DFT results

formula	functional	remark	ε_∞	total static dielectric constant
silicon boron oxynitride glass (Si₀.₈₃B₀.₁₇O₀.₅₈₉N₀.₈₈₄)	r²SCAN+rVV10	a learned potential made the glass; the cells have voids	3.23	6.16